the reaction Ti(N(CH3)2)(NH3)(Cp)* → Ti(N(CH3)2)(NH2)(Cp)* + H* on N/Ti-terminated TiN(100) was studied in r2SCAN+rVV10//rev-vdW-DF2 (remark: this method puts whole depositions too far uphill), where its reaction energy E_rxn, non-interacting separate adsorbates equals -0.90 eV. Within transition-state theory on ωB97M-V//r2SCAN+rVV10, the reaction O-H* + Ru(tmm)(CO)3 → O-Ru(CO)3(tmm·H)* (Ru(tmm)(CO)3 = tricarbonyl(trimethylenemethane)ruthenium) on amorphous Si2N2O with 1.7 NH2, 3.4 OH and 3.4 NH per nm² (1.18 nm² cell, gas at 10 Pa) (remark: r2SCAN+rVV10 missed its lab check on sticking probabilities; its edge-sharing tetrahedra may be unusually reactive; one patch of a glass that a learned potential made; the product can fall back, so it assumes a further step that takes 1 s; the slab has a lower form) is found to have a common logarithm of the net per-site reaction rate in s⁻¹ at 150 °C, competition from other reactions ignored of -7.9, a common logarithm of the net per-site reaction rate in s⁻¹ at 250 °C, competition from other reactions ignored of -9.0, a common logarithm of the net per-site reaction rate in s⁻¹ at 350 °C, competition from other reactions ignored of -9.8 and a common logarithm of the net per-site reaction rate in s⁻¹ at 450 °C, competition from other reactions ignored of -10.3.